Simulation summary

compound & method & remark & Gibbs free energy change of the reaction at 700 K and 1 bar [kJ/mol] \\
\hline
the gas-phase reaction Ti(NEtMe)(OMe)3 → Ti(OMe)3 + NEtMe & ωB97M-V//PBE0-D3(BJ) & not checked against measurements; unsure, as CCSD(T) disagrees & 132 \\